| compound | case | functional | remark | E_des of the gaseous product [eV] |
|---|---|---|---|---|
| α-cristobalite SiO2(101) with a single-silanol density of 4.9 × 10^14 cm⁻² | etch step (*O)3SiF + HF(g) + H2O(g) → (*O)2SiF2 + *OH + H2O(g) (HF breaking the Si-O back bond, with H2O as the proton's relay), in-plane supercell area: 1.63 nm2 | ωB97M-V//r²SCAN+rVV10 | not checked against measurements; a better way to the gas may need less | 0.51 |